Computed values

iridium monosilicide (No. 62), V_Si–Ar complex, Ar adjacent to 6 Ir and 2 Si by r2SCAN meta-GGA -> shortest argon-iridium distance 2.52 Å, shortest argon-silicon distance 2.98 Å, Ar–vacancy distance (vacancy on the nearest ideal Si site) 0.29 Å